DFT results

r²SCAN+rVV10 predicts that Si2H6 on clean Ir(111) (coverage 0.98 per nm², reacted: split into Si2H2 (on Ir) and 4 × H (on Ir), 4 Si-H bonds opened) has a shortest bond from adsorbate Si to surface Ir of 2.26 angstrom and a shortest bond from adsorbate H to surface Ir of 1.60 angstrom.
rev-vdW-DF2 gives adsorbed SiHF on the Si-terminated (011) facet of IrSi (axes chosen so that b < a < c) a shortest Si–Ir bond length between adsorbate and surface of 2.34 angstrom, a F–Si bond length in the adsorbate of 1.62 angstrom and a Si–H bond length in the adsorbate of 1.50 angstrom.